At the r2SCAN level, TiNbNiAu [P4mm] shows a density of states at the Fermi level of 0.50 per eV per atom.
At the r2SCAN+rVV10 level, PtRh5Te12 [C2/m] shows a mean atoms-in-molecules (AIM) basin volume for Pt of 20.6 Å3, a mean atoms-in-molecules (AIM) basin volume for Rh of 17.5 Å3 and a mean atoms-in-molecules (AIM) basin volume for Te of 28.7 Å3.
According to r2SCAN+U, RbCe2Cl6 [C2/c] has a spin splitting between the valence band edges of 4.33 eV and an onset of opposite-spin states above the bottom of the conduction band of 0.35 eV.
At the r2SCAN level, LiSrPuO5 [C2/c] shows a formation energy of -2.67 eV atom⁻¹.